Ge$_2$PtYb (Immm) by r2SCAN -> ρλ along the worst axis 36.2 ×10⁻¹⁶ Ω m²
NiPtTa$_4$ (P4/mcc) by r2SCAN -> ρλ along the worst axis 20.5 ×10⁻¹⁶ Ω m²
In$_3$Sc$_4$Sn (Pmm2) by r2SCAN -> ρλ along the worst axis 27.2 ×10⁻¹⁶ Ω m²
ScTi2Te4 (C2/m) by r2SCAN+rVV10 -> ρλ along the worst axis 447 ×10⁻¹⁶ Ω m²
Ba$_2$Rh$_3$ (Fdd2) by r2SCAN -> ρλ along the worst axis 58.9 ×10⁻¹⁶ Ω m², degree of spin polarization of the current 9 %
Gd$_2$HgPb$_3$ (Cmmm) by r2SCAN -> ρλ along the worst axis 24.4 ×10⁻¹⁶ Ω m²
Cu$_2$F$_8$HgNa (I422) by r2SCAN -> ρλ along the worst axis 80.6 ×10⁻¹⁶ Ω m², degree of spin polarization of the current 100 %
Pd$_3$Se$_6$Te$_2$ (R$\bar{3}$) by r2SCAN -> ρλ along the worst axis 27.3 ×10⁻¹⁶ Ω m²
Ag$_2$Au$_2$InMgSc$_2$ (P$\bar{4}$m2) by r2SCAN -> ρλ along the worst axis 13.9 ×10⁻¹⁶ Ω m²
HfRhTi$_2$ (P4/mmm) by r2SCAN -> ρλ along the worst axis 12.6 ×10⁻¹⁶ Ω m²
Ca2Ir3Al9 (Cmcm) by r2SCAN -> ρλ along the worst axis 35.1 ×10⁻¹⁶ Ω m²
As$_6$Ca$_3$Hf$_2$Ti (C2/m) by r2SCAN -> ρλ along the worst axis 74.4 ×10⁻¹⁶ Ω m²
Ca$_3$Cu$_7$Ge$_4$ (Imm2) by r2SCAN -> ρλ along the worst axis 47.9 ×10⁻¹⁶ Ω m²
IrPaPd$_2$ (P4/mmm) by r2SCAN -> ρλ along the worst axis 141 ×10⁻¹⁶ Ω m²
Al$_2$BaSb$_4$Sr$_2$ (C2/m) by r2SCAN+rVV10 -> ρλ along the worst axis 909 ×10⁻¹⁶ Ω m²
NiSn$_2$Y$_2$ (C2/m) by r2SCAN -> ρλ along the worst axis 33.2 ×10⁻¹⁶ Ω m², degree of spin polarization of the current 15 %